Simulation summary

trigonal Cl$_6$CsHgPa (space group P-31c)
functional: r²SCAN+rVV10
normalized first moment of the occupied Pa 5f projected density of states about the VBM: -2.85 eV
Cl 3p electron count per atom (filled states): 5.3
normalized first moment of the occupied Cl 3p projected density of states about the VBM: -3.12 eV

Cs2TlVSe4 (space group I-42m)
functional: r²SCAN+rVV10
normalized first moment of the occupied V 3d projected density of states about the VBM: -1.55 eV
Se 4p electron count per atom (filled states): 4.7
normalized first moment of the occupied Se 4p projected density of states about the VBM: -1.32 eV

triclinic AuBiS$_2$ (space group P1)
functional: r²SCAN+rVV10
normalized first moment of the occupied S 3p projected density of states about the VBM: -3.02 eV

triclinic Br$_5$CsPu (space group P-1)
functional: r²SCAN+rVV10
normalized first moment of the occupied Br 4p projected density of states about the VBM: -1.56 eV

rhombohedral Ag$_3$BiS$_3$ (space group R-3)
functional: DFT-r2SCAN
normalized first moment of the occupied S 3p projected density of states about the VBM: -2.81 eV

Ga2 S1 Se1 Te1 (space group Cc)
functional: r²SCAN+rVV10
normalized first moment of the occupied Te 5p projected density of states about the VBM: -2.32 eV
Se 4p electron count per atom (filled states): 4.4
normalized first moment of the occupied Se 4p projected density of states about the VBM: -3.65 eV
S 3p electron count per atom (filled states): 4.5
normalized first moment of the occupied S 3p projected density of states about the VBM: -4.17 eV

K2InCl3 (space group Pmmn)
functional: r²SCAN+rVV10
normalized first moment of the occupied Cl 3p projected density of states about the VBM: -2.71 eV

monoclinic Br$_6$In$_2$K$_3$Tl (space group C2/m)
functional: r²SCAN+rVV10
normalized first moment of the occupied In 5s projected density of states about the VBM: -2.15 eV
In 5p electron count per atom (filled states): 0.8
Br 4p electron count per atom (filled states): 5.6
normalized first moment of the occupied Br 4p projected density of states about the VBM: -1.99 eV

orthorhombic ClGeI (space group Pnma)
functional: r²SCAN+rVV10
normalized first moment of the occupied Cl 3p projected density of states about the VBM: -2.85 eV

orthorhombic K$_3$S$_4$Sb
functional: r²SCAN+rVV10
normalized first moment of the occupied S 3p projected density of states about the VBM: -1.21 eV

trigonal I$_6$K$_2$Th (space group P-31m)
functional: r²SCAN+rVV10
normalized first moment of the occupied I 5p projected density of states about the VBM: -0.96 eV

rhombohedral Cu$_3$LuS$_3$ (space group R-3)
functional: DFT-r2SCAN
normalized first moment of the occupied S 3p projected density of states about the VBM: -4.44 eV

trigonal Cl$_6$CsNaNp (space group P-31c)
functional: r²SCAN+U
normalized first moment of the occupied Cl 3p projected density of states about the VBM: -1.41 eV

BaYCuTe2S (space group Cmcm)
functional: r²SCAN+rVV10
normalized first moment of the occupied Te 5s projected density of states about the VBM: -10.75 eV
Te 5p electron count per atom (filled states): 4.9
normalized first moment of the occupied Te 5p projected density of states about the VBM: -2.33 eV
S 3p electron count per atom (filled states): 5.0
normalized first moment of the occupied S 3p projected density of states about the VBM: -3.51 eV

orthorhombic LiLuRb$_2$Sb$_2$ (space group Ibam)
functional: r²SCAN+rVV10
normalized first moment of the occupied Sb 5s projected density of states about the VBM: -8.16 eV
Sb 5p electron count per atom (filled states): 4.4
normalized first moment of the occupied Sb 5p projected density of states about the VBM: -1.23 eV

orthorhombic HgLaRbS$_3$ (space group Cmcm)
functional: r²SCAN+rVV10
normalized first moment of the occupied Hg 5d projected density of states about the VBM: -6.31 eV
S 3p electron count per atom (filled states): 4.9
normalized first moment of the occupied S 3p projected density of states about the VBM: -1.37 eV

monoclinic Br$_6$Cs$_2$KP (space group P2$_1$/c)
functional: r²SCAN+rVV10
normalized first moment of the occupied Br 4p projected density of states about the VBM: -1.66 eV

Tl3At2Br (space group Immm)
functional: r²SCAN+rVV10
normalized first moment of the occupied Br 4p projected density of states about the VBM: -2.31 eV

monoclinic Cs$_6$Sb$_3$Tl (space group P2$_1$/m)
functional: r²SCAN+rVV10
normalized first moment of the occupied Sb 5s projected density of states about the VBM: -7.70 eV
Sb 5p electron count per atom (filled states): 4.4
normalized first moment of the occupied Sb 5p projected density of states about the VBM: -0.71 eV

MnGa2S4 (space group Pm)
functional: DFT-r2SCAN
normalized first moment of the occupied S 3p projected density of states about the VBM: -3.21 eV

BaCaIn2Cl6 (space group R3)
functional: r²SCAN+rVV10
normalized first moment of the occupied Cl 3p projected density of states about the VBM: -2.52 eV

Cd3Ga2Cl8 (space group C2/m)
functional: r²SCAN+rVV10
normalized first moment of the occupied Cl 3p projected density of states about the VBM: -2.60 eV

monoclinic Br$_6$CsSb (space group C2/m)
functional: r²SCAN+rVV10
normalized first moment of the occupied Br 4p projected density of states about the VBM: -1.41 eV

monoclinic AgCl$_6$Hg$_2$Tl (space group C2/c)
functional: r²SCAN+rVV10
normalized first moment of the occupied Hg 5d projected density of states about the VBM: -6.20 eV
Cl 3p electron count per atom (filled states): 5.5
normalized first moment of the occupied Cl 3p projected density of states about the VBM: -2.57 eV

monoclinic Cs$_4$P$_2$PdSe$_8$ (space group P2$_1$/c)
functional: r²SCAN+rVV10
normalized first moment of the occupied Se 4p projected density of states about the VBM: -2.05 eV

orthorhombic BiCuNiS$_3$ (space group P2$_1$2$_1$2$_1$)
functional: DFT-r2SCAN
normalized first moment of the occupied Ni 3d projected density of states about the VBM: -1.91 eV
S 3p electron count per atom (filled states): 4.7
normalized first moment of the occupied S 3p projected density of states about the VBM: -3.86 eV

monoclinic AgBr$_6$CsLa (space group C2)
functional: r²SCAN+rVV10
normalized first moment of the occupied La 4f projected density of states about the VBM: -1.23 eV
Br 4p electron count per atom (filled states): 5.5
normalized first moment of the occupied Br 4p projected density of states about the VBM: -1.64 eV

monoclinic AgBr$_6$Np (space group C2/m)
functional: r²SCAN+rVV10
normalized first moment of the occupied Br 4p projected density of states about the VBM: -1.99 eV

rhombohedral Rb$_4$Sc$_3$Te$_8$U (space group R-3m)
functional: r²SCAN+rVV10
normalized first moment of the occupied U 5f projected density of states about the VBM: -0.22 eV
Te 5s electron count per atom (filled states): 1.8
normalized first moment of the occupied Te 5s projected density of states about the VBM: -11.32 eV
Te 5p electron count per atom (filled states): 4.8
normalized first moment of the occupied Te 5p projected density of states about the VBM: -2.96 eV

monoclinic AgBaTe$_3$Y (space group P2$_1$/m)
functional: r²SCAN+rVV10
normalized first moment of the occupied Te 5s projected density of states about the VBM: -10.69 eV
Te 5p electron count per atom (filled states): 4.9
normalized first moment of the occupied Te 5p projected density of states about the VBM: -2.20 eV

orthorhombic AsSeSi (space group Pnna)
functional: r²SCAN+rVV10
normalized first moment of the occupied Se 4p projected density of states about the VBM: -2.61 eV

orthorhombic CuSSrTe$_2$Y (space group Cmcm)
functional: r²SCAN+rVV10
normalized first moment of the occupied Te 5p projected density of states about the VBM: -2.43 eV
S 3p electron count per atom (filled states): 5.0
normalized first moment of the occupied S 3p projected density of states about the VBM: -3.69 eV